DFT results

diamond cubic Si, ruthenium interstitial defect (Ruᵢ), charge 0, spin 1, about Td symmetry, nucleus: Si with 4 Si at 2.35 to 2.36 Å, 4.52 Å from the atom with the most spin, mean of 12 alike / HSE (remark: the isotropic part lacks core polarization) / isotropic ²⁹Si hyperfine parameter A_iso -9.95 MHz / ²⁹Si anisotropic HFCC A_aniso (A∥ = A_iso + 2A_aniso) -0.88 MHz